First-principles data

| Crystal | System | Theory | Remark | Reaction energy per additional molecule on increasing the coverage from 0 to 0.8 nm⁻² [eV] |
|---|---|---|---|---|
| a-HfO2 (6.7 OH/nm²) | inhibitor layer of benzoic acid (bound by PhCOOH + OH* → C7H5O2* + H2O), simulation cell cross-section 1.19 nm² | rev-vdW-DF2//r2SCAN+rVV10 | r2SCAN+rVV10 missed its lab check on layers' densities and losses; one patch of a glass that a learned potential made | -0.57 |